DFT results

According to GGA-PBEsol, BaSrZr2O6 in Amm2 (-0.75% uniaxial strain along [010]) (remark: doubtful) has a hole mass (harmonic mean over directions) of 1.281 m_e.
According to GGA-PBE, Ga2PAs in P3m1 (on the lattice of In2PAs) has a lowest optical phonon at the zone centre (negative if imaginary) of 53.19 cm⁻¹.
At the MACE-MPA-0+D3(BJ) (machine-learned potential) level, w-BN in P6₃mc, no. 186 (+3% uniaxial strain along [0001], other dimensions held) shows an energy relative to the unstrained cell of 15.25 meV/atom and a uniaxial stress, positive in tension of 26.84 GPa.
According to PBE+D3(BJ), hexagonal NbS₂ in P6₃/mmc, no. 194 has an energy of formation of -1.17 eV/atom. Measurements on NbS2 (phase not stated) find a formation enthalpy of -356 kJ/mol (298.15 K).
At the GGA-PBE level, tetragonal ordered Cs₀.₅Rb₀.₅CaI₃ in P4/mmm, no. 123 (remark: doubtful: it includes the strain energy of another functional's geometry) shows an energy of formation of -1.69 eV/atom.
At the LDA level, SnSi3C4 in P-43m (+0.8% uniaxial strain along [111]) (remark: doubtful) shows a hole mass (harmonic mean over directions) of 0.613 m_e.
At the r²SCAN level, HfZrN2 in P-6m2 (-2% uniaxial strain along [0001]) shows a density of states within about 0.4 eV of the Fermi level of 0.226 states/eV per atom, an energy relative to the unstrained cell of 8.223 meV/atom and a uniaxial stress, positive in tension of -11.08 GPa.
According to GFN1-xTB (tight binding), AlB3N4 in Imm2 (at 1 GPa) has a mean electron mass of 1.00 m_e.